Calculated properties

Formula, Space group, Case, Theory, Remark, Formation energy [eV atom⁻¹]
Ni7Fe, P-6m2, -, PET-OMat-S (machine-learned potential), -, 0.01
Cu3NiLa3, C2/m, -, r2SCAN, -, -0.20
Al2MgSe2S2, C2, -, AM05, -, -1.02
MoNb2TaAs4, P1, -, PET-MAD-S 1.6 (machine-learned potential), -, -0.62
ZrHfSSe3, Cm, -, r2SCAN+D3(BJ), -, -1.65
AuLaAs, P63/mmc, -, PBEsol, -, -0.99
GaBa, I4/mmm, -, PBEsol, -, -0.38
Ta2HfSe6, C2/m, "nanosheet, 1 ML", HSE06+D3(BJ), doubtful: it includes the strain energy of another functional's geometry, -0.89
BaCu3In, I4mm, -, PET-OMat-S (machine-learned potential), -, -0.04
Cu2Sr3Ge3, Cmcm, -, PBEsol, -, -0.46
MoWTl2O8, Immm, -, WC, doubtful: it includes the strain energy of another functional's geometry, -1.40
Ti2PtCuAl2, P-6m2, -, MS-B86bl, doubtful: it includes the strain energy of another functional's geometry, -0.64
Li2TeF6, P-31m, -, LDA, doubtful: it includes the strain energy of another functional's geometry, -2.70
Cd3MgS2Te2, Cm, -, r2SCAN, -, -0.84
Ca2Cu2AsSb, P-6m2, -, MACE-MPA-0 (machine-learned potential), -, -0.72
TiInAg2CuSe4, P-42m, -, PBEsol, -, -0.44